Calculated properties

## ordered Zn0.5Hg0.5S (Pmc21)
DFT (PBEsol) results
hole mass (harmonic mean over directions): 0.210 m_e
energy of mixing from ZnS and HgS in the P63mc structure: 12.48 meV/atom

## Co1 Rh1 (P2/m)
PET-OMat-S (machine-learned potential) results
shear modulus (Hill average): 97.55 GPa
Young's modulus (Hill average): 222.3 GPa
Poisson's ratio (Hill average): 0.139
longitudinal speed of sound in a polycrystal: 4.676 km/s
transverse speed of sound in a polycrystal: 3.027 km/s
elastic Debye temperature: 424.7 K

## La5 Zn3 (P4/mmm)
HSE06 hybrid DFT results
density of states within about 0.4 eV of the Fermi level: 0.843 states/eV per atom

## MgLa3In12 (P4/mmm), Sr substituting for La (site 1 of 2), 1 in 6
SG4 results
remark: doubtful: it includes the strain energy of another functional's geometry
substitution energy: 0.91 eV

## WSb2S (C2/m)
MACE-MPA-0 (machine-learned potential) results
energy of formation: -0.18 eV/atom

## Al7 Co3 Cu4 (P4/mmm)
DFT (PBEsol) results
spin polarisation near the Fermi level: 1.30 %
largest spin moment on one atom: 0.552 μB

## Ca2 La1 N2 (R-3m), neutral Ca vacancy defect, 35-atom host supercell, chemical potentials taken from the elemental phases
PET-OMat-S (machine-learned potential) results
remark: doubtful: it includes the strain energy of another functional's geometry
defect formation energy: 1.98 eV

## C3 Cr2 Hf2 (C2/m), (001) surface, film thickness 14.5 Å
PET-OMat-S (machine-learned potential) results
surface energy: 2.11 J/m2

## Au1 Ba2 Cl1 O2 (R-3m), substitutional Se impurity at the Cl site, 1 in every 7 substituted
HSE06 hybrid DFT results
remark: doubtful: the k-mesh, or the interpolation on it, may be too coarse
largest spin moment on one atom: 0.318 μB

## BaCaCu8P4 (C2/m)
PET-OMat-S (machine-learned potential) results
bulk modulus: 67 GPa

## 1T-SnSe2 (P-3m1), substitutional vanadium impurity at the Sn site, 11.1% V doping
r²SCAN+D3(BJ) results
net spin moment of the cell: 1.083 μB
largest spin moment on one atom: 1.531 μB

## Ca1 Mn1 Sb2 (P4/nmm), (100) surface, film thickness 6.4 Å
CHGNet 0.3.0 (machine-learned potential) results
remark: not the ground state
surface energy: 0.54 J/m2